DFT results

r2SCAN+rVV10 gives monoclinic Ba₈GaN₂ in C2/m, no. 12 a second-order elastic constant C46 of -2.1 GPa.

r²SCAN gives orthorhombic CrCoP₂ in Pmc2₁, no. 26 a Drude plasma energy ħΩ_p of 1.98 eV, an rms Fermi velocity ⟨v_F²⟩^(1/2) of 2.23 ×10⁵ m/s, a ρ0 × λ of 30.6 ×10⁻¹⁶ Ω m², a minimum plasma frequency of 1.53 eV, a largest principal value of ωp of 2.51 eV and a ρλ along the most favorable axis of 21.1 ×10⁻¹⁶ Ω m².

r²SCAN predicts that rhombohedral Ni₃ZrS₃ in R3̄, no. 148 has a Zr quadrupolar coupling constant CQ (absolute value) of 2.52 MHz, a highest nuclear quadrupole resonance frequency of zirconium of 0.757 MHz, an EFG Vzz (S) of -1.45 ×10²¹ V/m², an electric field gradient asymmetry η at the sulfur nucleus of 0.29, a S quadrupolar coupling constant CQ (absolute value) of 2.44 MHz and a highest nuclear quadrupole resonance frequency of sulfur of 1.24 MHz.

r²SCAN predicts that triclinic CsGaH₃ in P1̄, no. 2 has a distance between the nearest gallium and hydrogen atoms of 1.60 Å and a distance between the nearest cesium and hydrogen atoms of 3.04 Å.

r²SCAN predicts that ZrNbCo in Fmmm has a modulus of elasticity in shear of 38.0 GPa, a Young modulus of 106 GPa, a transverse contraction ratio of 0.39, a density of 8.10 g/cm3, an incompressibility K of 163 GPa and a universal anisotropy of 1.2.

r2SCAN+rVV10 predicts that triclinic C₄H₆N₄O₄ in P1̄, no. 2 has an effective mass of electrons of 2.50 m_e.

HSE06 predicts that Ga2AsSe4 in P4/nnc has a computed energy band gap of 2.17 eV.

r2SCAN+rVV10 gives InAlP2S8 in P222 an effective mass of electrons of 3.90 m_e.

r²SCAN predicts that LaAu5 in P6/mmm has a density of states at the Fermi level of 0.42 per eV per atom.

r²SCAN predicts that tetragonal Sc₂NiCuC in P4/mmm, no. 123 has an EFG Vzz (Sc) of -8.53 ×10²¹ V/m², an electric field gradient asymmetry η at the scandium nucleus of 0.14, a Sc quadrupolar coupling constant CQ (absolute value) of 45.4 MHz, a highest nuclear quadrupole resonance frequency of scandium of 9.70 MHz, an EFG Vzz (Ni) of -6.13 ×10²¹ V/m² and an electric field gradient asymmetry η at the nickel nucleus of 0.00.

r2SCAN+U gives Y3Fe4CmO12 in Pm an effective mass of electrons of 5.20 m_e.

r²SCAN predicts that Na2Ni2TiS4 in C2/m has a distance between the nearest nickel and sulfur atoms of 2.22 Å, a distance between the nearest titanium and sulfur atoms of 2.47 Å and a distance between the nearest sodium and sulfur atoms of 2.88 Å.